{"compound": "elementary step CH3C* + O* → CH2C* + OH* on Ir(211)", "method": "harmonic transition-state theory on r2SCAN+rVV10//rev-vdW-DF2", "remark": "the same calculation in rev-vdW-DF2 missed its lab check on barriers", "log10 of the forward rate constant in s⁻¹ (200 °C, per site at unit coverages)": -0.2, "log10 of the forward rate constant in s⁻¹ (300 °C, per site at unit coverages)": 2.0, "log10 of the forward rate constant in s⁻¹ (400 °C, per site at unit coverages)": 3.5, "log10 of the backward rate constant in s⁻¹ (300 °C, per site at unit coverages)": 2.5}
{"compound": "α-cristobalite SiO2(101) with 4.9 single silanols per nm²", "system": "intact adsorbed GeF4, coverage 0.61 per nm²", "method": "r2SCAN on r2SCAN+rVV10 geometries", "remark": "at best metastable, as a reacted form is lower", "shift of the vacuum level by the adsorbate (relative to the adsorbate-free surface) [eV]": 0.47}